Simulation summary

orthorhombic Ca2PF (space group #59), (001)-plane biaxial strain: +2%
functional: DFT (r2SCAN)
remark: without LO-TO splitting
top optical phonon: 331 cm⁻¹

orthorhombic VAlB (space group #63)
functional: DFT (PBEsol)
electron-phonon coupling constant λ: 0.286
electrons' mean free path at 300 K: 7.695 nm

tetragonal Hf2PdCu3 (space group #99)
functional: WC
density of states within about 0.2 eV of the Fermi level: 0.445 states/eV per atom

rhombohedral Hf2GaN (space group #166)
functional: DFT (r2SCAN)
lowest optical phonon at the zone centre (negative if imaginary): 99.77 cm⁻¹
resistivity from phonons at 300 K (in the basal plane): 29.62 μΩ cm
resistivity from phonons at 300 K (along c): 37.06 μΩ cm
electron-phonon coupling constant λ: 0.595
electrons' mean free path at 300 K: 5.394 nm